| Crystal | System | Theory | Remark | Thermodynamically stable charge state with E_F at the valence band maximum of amorphous InGaZn₄O₇ [e] | q at E_F = E_CBM of amorphous InGaZn₄O₇ [e] |
|---|---|---|---|---|---|
| Ga on Hf's site near the interface of amorphous HfO2 on amorphous InGaZn4O7 | 6.1 Å into the amorphous HfO2 from interface 1, at a site bonded to 7 O | DFT-HSE06 | one site in one model; shallow levels aren't counted; includes a wider rearrangement of the stack | 1 | -1 |